ScSeBr (space group No. 59)
functional: HSE06+D3
formation enthalpy: -1.95 eV/atom

ilmenite-type LiAsO3 (space group No. 148)
functional: HSE06 hybrid DFT
formation enthalpy: -1.62 eV/atom

TlTaBr6 (space group C2/c)
functional: r2SCAN+rVV10
formation enthalpy: -1.05 eV/atom

NaPdH3 (space group Pm-3m)
functional: r2SCAN meta-GGA
formation enthalpy: -0.30 eV/atom

SnSe (space group Pmn21)
functional: r2SCAN meta-GGA
formation enthalpy: -0.42 eV/atom
lab value: SnSe (Pnma): formation enthalpy = -21.7 kcal/mol (298 K, hot-zone calorimetry)

Ba2In13BiTe2 (space group No. 63)
functional: r2SCAN meta-GGA
formation enthalpy: -0.44 eV/atom

Rb2NaZn3P3 (space group No. 189)
functional: rev-vdW-DF2
formation enthalpy: -0.42 eV/atom

AlB2-type ZrB2
functional: r2SCAN meta-GGA
formation enthalpy: -1.07 eV/atom
lab value: formation enthalpy = -322.6 kJ/mol (single crystal, 298.15 K, recommended value)

SrCdBiH (space group No. 166)
functional: DFT (PBEsol)
formation enthalpy: -0.44 eV/atom

CaCu5-type LaNi5
functional: DFT (PBEsol)
formation enthalpy: -0.26 eV/atom
lab value: formation enthalpy = -158.9 kJ/mol, or -0.2745 eV/atom (298 K)

KBrCl4 (space group No. 2)
functional: r2SCAN meta-GGA
formation enthalpy: -0.82 eV/atom

Pt2CuAu (space group No. 166)
functional: r2SCAN meta-GGA
formation enthalpy: -0.08 eV/atom

ScIrAl (space group No. 63)
functional: r2SCAN meta-GGA
formation enthalpy: -0.99 eV/atom

BaBiSb2 (space group No. 123)
functional: r2SCAN+rVV10
formation enthalpy: -0.53 eV/atom

Sc3Ir4In (space group No. 229)
functional: r2SCAN meta-GGA
formation enthalpy: -0.93 eV/atom

Cs4CdC16 (space group No. 164)
functional: DFT (PBEsol)
formation enthalpy: -0.04 eV/atom

Hf2Ti4CN (space group No. 71)
functional: r2SCAN meta-GGA
formation enthalpy: -0.81 eV/atom

CsRhCd4As2 (space group No. 123)
functional: r2SCAN meta-GGA
formation enthalpy: -0.21 eV/atom

SrGa6 (space group Cmmm)
functional: r2SCAN meta-GGA
formation enthalpy: -0.24 eV/atom

LiZr2GaAl4 (space group No. 123)
functional: DFT (PBEsol)
formation enthalpy: -0.47 eV/atom

LaAgNb4O12 (space group Pm)
functional: r2SCAN meta-GGA
formation enthalpy: -2.83 eV/atom

SrPt2Si2 (space group No. 139)
functional: DFT (PBE)
formation enthalpy: -0.85 eV/atom

Cs2BaHg2F4 (space group No. 12)
functional: r2SCAN+rVV10
formation enthalpy: -2.53 eV/atom

CuZn2GaTe4 (space group No. 111)
functional: HSE06 hybrid DFT
formation enthalpy: -0.52 eV/atom

SmCrO3 (space group Pnma)
functional: r2SCAN meta-GGA
formation enthalpy: -3.19 eV/atom

SrAtF (space group P4/nmm)
functional: r2SCAN+rVV10
formation enthalpy: -3.03 eV/atom

tolovkite (IrSbS) (space group No. 198)
functional: r2SCAN meta-GGA
formation enthalpy: -0.59 eV/atom

ordered K0.5Na0.5N3 (space group No. 124)
functional: r2SCAN meta-GGA
formation enthalpy: -0.14 eV/atom

Mn2NbGe (space group I4/mmm)
functional: r2SCAN meta-GGA
formation enthalpy: -0.15 eV/atom

rock-salt InSe (space group Fm-3m)
functional: r2SCAN+rVV10
formation enthalpy: -0.56 eV/atom
lab value: InSe (phase not stated): formation enthalpy = -118 kJ/mol (powder, 298.15 K, uncertainty 13 kJ/mol, auxiliary data not documented, oxygen combustion calorimetry)

Zr6CoIn2 (space group No. 189)
functional: r2SCAN meta-GGA
formation enthalpy: -0.30 eV/atom

RbAc2CuSeS3 (space group Ama2), no spin
functional: r2SCAN meta-GGA
formation enthalpy: -1.91 eV/atom